Calculated properties

Q: What does r²SCAN give for the 237Np Mössbauer resonance in Np₂Ni₂In [P4/mbm, No. 127]?
A: The chemical isomer shift of neptunium with respect to NpAl₂ is -9 mm/s.

Q: What does r²SCAN give for Y4InSnN [Cmcm]?
A: The −ε1/ε2 at 633 nm is 0.07, the solar absorptivity of the opaque material is 52 %, the fraction of daylight transmitted by a 10-nm-thick film is 38 %, the width of the photon-energy range with hyperbolic dispersion is 0.00 eV and the average interband ε₂ between 800 and 2500 nm is 24.

Task: estimate the r²SCAN result for CrNi₁₅Al₄ [P4/mmm, No. 123].
Answer: bulk modulus K 202 GPa

Task: estimate the r²SCAN result for PdPt₂Ga₂ [R-3m, No. 166].
Answer: R at λ = 450 nm 40 %, R at λ = 550 nm 57 %, R at λ = 633 nm 63 % and R at λ = 650 nm 64 %

Task: estimate the r²SCAN result for VW₅Cr₄ [P4/mmm, No. 123].
Answer: C11 516 GPa, C12 180 GPa, C13 181 GPa, C33 509 GPa, C44 111 GPa and C66 113 GPa

Task: estimate the r²SCAN result for YCoBN [P4/nmm].
Answer: average QTAIM charge of Y 1.94 e, average QTAIM charge of Co -0.20 e, average QTAIM charge of B 0.33 e and average QTAIM charge of N -2.08 e

Q: What does r²SCAN give for Sc₅RhPt₂ [Pbam, No. 55]?
A: The Fermi-level density of states g(EF) in the presence of SOC is 0.69 per eV per atom and the cohesive energy with SOC is 5.43 eV atom⁻¹.

Task: estimate the r2SCAN+rVV10 result for C₁₀H₁₀Cl₂O₃ [P2₁, No. 4].
Answer: hole effective mass along the b axis 2.7 m_e, hole effective mass at 2° from the a axis 4.6 m_e and hole effective mass at 2° from the c* axis 38 m_e

Task: estimate the r²SCAN result for LaY₅Cu₄ [P4/mmm, No. 123].
Answer: width of the photon-energy range with hyperbolic dispersion 0.00 eV and average interband ε₂ between 800 and 2500 nm 39

Q: What does r2SCAN+U give for Rb₄CaPu₃O₈ [R-3m, No. 166]?
A: The 2p-projected electron count per O site in the occupied bands is 4.9 and the normalized first moment of the occupied O 2p projected density of states about EF is -3.90 eV.

Task: estimate the r²SCAN result for CoCuGe [P4/nmm, No. 129].
Answer: electric field gradient Vzz at Co 0.65 ×10²¹ V/m², quadrupole asymmetry parameter for cobalt 0.00, magnitude of CQ(Co) 6.61 MHz, highest nuclear quadrupole resonance frequency of cobalt 1.42 MHz, electric field gradient Vzz at Cu -3.06 ×10²¹ V/m² and quadrupole asymmetry parameter for copper 0.00

Task: estimate the r²SCAN result for La₄RhZn₃ [P4/mmm, No. 123].
Answer: width of the photon-energy range with hyperbolic dispersion 0.00 eV and average interband ε₂ between 800 and 2500 nm 41

Q: What does r²SCAN give for BaBe₂H₆ [C2/c, No. 15]?
A: The atomic volume is 10.5 A^3/atom.

Q: What does r2SCAN+rVV10 give for C₆H₁₆N₂O₇P₂Zn [P-1, No. 2]?
A: The bulk modulus K is 30 GPa.

Q: What does r2SCAN+rVV10 give for C₂₂H₄₂ [P-1, No. 2]?
A: The C45 is 3.4 GPa, the C46 is 2.9 GPa and the C56 is 1.1 GPa.

Q: What does r²SCAN give for TaNb₂Ga₂ [P4/mbm, No. 127]?
A: The ε1 at 633 nm is 3.9 and the imaginary part of the relative permittivity at 633 nm is 19.